First-principles data

| crystal | space group | functional | result |
|---|---|---|---|
| trigonal Co$_{18}$Au$_{20}$Ge$_3$ (cobalt gold germanide) | P$\bar{3}$ | r2SCAN | density ρ 14.51 g cm⁻³; decomposition energy (negative if stable) 86 meV/atom; E$_{coh}$ 3.96 eV per atom; DOS(E$_F$) 0.53 per eV per atom |
| triclinic PbCu$_6$MnW$_8$O$_{32}$ | P1 | r2SCAN+U | largest atom-resolved magnetic moment 4.22 μ_B; magnetization 0.00 T; energy of the lowest non-ferromagnetic order relative to the ferromagnetic state -7 meV per magnetic atom |